compound & space group & method & result \\
\hline
tetragonal Ni$_6$GeTe$_2$ & I4mm & HSE & density of states within about 0.4 eV of the Fermi level 0.382 states/eV per atom \\
monoclinic La$_2$PdNiCu & P2$_1$/m & r²SCAN & lowest optical phonon at the zone centre (negative if imaginary) 38.42 cm⁻¹ \\